Simulation summary

[r2SCAN] CdO3Zn2 [No. 36]: total magnetic moment per atom = 0.00 Bohr magnetons per atom
[r2SCAN+U] Al3Mo4O20U [No. 2] (remark: the magnetic order is undecided): total magnetic moment per atom = 0.04 Bohr magnetons per atom
[HSEsol] AgIMg26Se26 [No. 216]: total magnetic moment per atom = 0.00 Bohr magnetons per atom
[r2SCAN] CaLiMoO6Y [No. 7]: total magnetic moment per atom = 0.00 Bohr magnetons per atom
[r2SCAN] Ag4Bi2O5 [Pnna]: total magnetic moment per atom = 0.00 Bohr magnetons per atom
[r2SCAN] Ba4B11O20F [Cmc21]: total magnetic moment per atom = 0.00 Bohr magnetons per atom
[r2SCAN] Cd5Cu2InS8 [No. 3] (remark: the magnetic order is undecided): total magnetic moment per atom = 0.00 Bohr magnetons per atom
[r2SCAN+rVV10] chalcopyrite cadmium germanium arsenide [No. 122]: total magnetic moment per atom = 0.00 Bohr magnetons per atom